Simulation summary

Ru2Si [Pnma], self-supporting film (orientation (010), thickness 0.2 nm), 1-atomic-layer slab, [100] transport direction, 300 K | RPBE on rescaled r2SCAN geometries (remark: not checked against measurements) | ballistic conductance per unit width for a Fermi level shift of -0.2 eV 4.26 G₀/nm | ballistic conductance per unit width for a Fermi level shift of -0.1 eV 4.26 G₀/nm | ballistic conductance per unit width for a Fermi level shift of +0.1 eV 2.64 G₀/nm | ballistic conductance per unit width for a Fermi level shift of +0.2 eV 2.88 G₀/nm
hydroxylated (-111) surface of monoclinic ZrO2 with 4.5 bridging OH groups per nm², C atom (bonded to 3 H and C) of intact adsorbed Si(nPr)(OMe)3, at a coverage of 0.75/nm² | PBEsol ΔSCF on r2SCAN+rVV10 geometries (remark: its lab check passed, but had no case like this; a bond of the surface opens) | E_B(C 1s) (adsorbate-free surface E_vac = 0, calibrated to one experimental line) 290.31 eV
aluminum arsenide, vacant As site neighboring a substitutional C impurity at the As site, charge +2, atom: C with 4 Al at 1.95 to 2.05 Å, part of the defect | PBEsol ΔSCF on r2SCAN geometries (remark: such values missed their lab check; one k-point can split like atoms by about 0.3 eV) | C 1s core-level binding energy shift relative to substitutional C on the As site in charge state -1 0.93 eV
NbC [Fm-3m], in tension along [110], other stresses relaxed | PBEsol (remark: the same calculation in r2SCAN missed its lab check; in r2SCAN an instability sets in before the peak) | ideal strength in tension (first peak of the true stress vs. strain curve) 62.8 GPa
gaseous IrCp(CO)(OH2), name: aqua(carbonyl)(cyclopentadienyl)iridium | G0W0@ωB97X-D3(BJ)//ωB97X-D3(BJ) (remark: not checked against measurements) | negative of the energy of occupied level 13 relative to vacuum, counted from the highest, degenerate levels grouped 16.7 eV | negative of the energy of occupied level 14 relative to vacuum, counted from the highest, degenerate levels grouped 17.6 eV | negative of the energy of occupied level 15 relative to vacuum, counted from the highest, degenerate levels grouped 17.9 eV | negative of the energy of occupied level 16 relative to vacuum, counted from the highest, degenerate levels grouped 18.0 eV | negative of the energy of occupied level 17 relative to vacuum, counted from the highest, degenerate levels grouped 20.3 eV | negative of the energy of occupied level 18 relative to vacuum, counted from the highest, degenerate levels grouped 22.6 eV
clean Al(111), N atom (in N2, which has no bond to the surface; bonded to N; one of 2 alike) of reacted N2O (split into N2 (with no bond to the surface) and O (on Al)), at a coverage of 0.91/nm² | r2SCAN on r2SCAN+rVV10 geometries (remark: other products may be lower) | Bader atomic charge q(N) in the electronic ground state 0.00 e
N absorbed interstitially just under the Al-terminated Al3Ti(110) surface, N adlayer at 5.7 at./nm² (4 at./cell), most weakly held atom buried at its energetically preferred site 2.15–5 Å down, rest of the layer still on the surface | RPBE on rescaled rev-vdW-DF2 geometries (remark: the same calculation in rev-vdW-DF2 missed its lab check on pure metals) | ΔE vs. N(ads) 0.43 eV
cubic BN (F-43m) with a 3.12% Cd fraction on the B sublattice (2.7×10²¹ cm⁻³), periodic dopants in the neutral charge state, lattice vectors of the r2SCAN-relaxed undoped host, spin-orbit effects omitted | LAK on r2SCAN geometries (remark: not checked against measurements) | doping-induced conduction band edge shift (aligned at the host cores) 0.128 eV | spectral weight retained by the conduction band edge 92 % | Cd-projected weight of the conduction-band edge 6.0 % | energy of the minority-spin conduction band edge relative to the majority-spin edge 0.006 eV
amorphous mixed oxide of indium, gallium and zinc in the atomic proportions 2:3:1, Ga atom (bonded to 4 O at 1.84 to 1.92 Å) (the higher in coupling of 2 such), quenched structure 6, no defects | LAK on r2SCAN geometries (remark: such values missed their lab check; a learned potential made the glass) | quadrupole interaction constant C_Q of the ⁷¹Ga nucleus 21.9 MHz
amorphous In-Ga mixed oxide with a molar In-to-Ga ratio of 1:2, O atom (bonded to 4 Ga; 3.88 Å from the defect) at interstitial H (charge -1; as H on metal; nearest metals Ga at 1.7 Å, Ga at 1.9 Å, In at 3.3 Å, Ga at 3.4 Å and Ga at 3.4 Å) | r²SCAN (remark: not checked against measurements; a learned potential made the glass; usually not the lowest form at this charge; without the cell's charged background, about 0.2 eV higher per unit of positive charge; with the core hole its sign may differ) | initial-state oxygen 1s core-electron binding energy minus its mean value in the film without defects 0.91 eV | O 1s binding energy shift in the initial-state approximation, relative to the same atom without the defect -0.01 eV
clean Ru(0001), band of the umbrella of CH3 bonded to Si (2 modes per cell) at the reacting site after the step SiMe3* → SiMe2* + Me* (earlier: SiMe3(NMe2) dissociates at its bond to NMe2), slab model with a cell area of 1.0 nm² | rev-vdW-DF2 (remark: not checked against measurements; the product may have lower forms) | per-cell infrared absorption intensity for light polarized normal to the surface 6.0 km/mol
AlH(CH3) adsorbed on the Al/Ni-terminated (110) surface of NiAl at an acetylacetonate precoverage of 2.4 nm⁻², 1.64 nm² cell, acac: acetylacetonate | r2SCAN+rVV10//rev-vdW-DF2 (remark: the same calculation in rev-vdW-DF2 missed its lab check on clean surfaces; the clean surface's cell may differ in width) | ΔE_ads relative to the clean surface (positive = weaker adsorption) -0.42 eV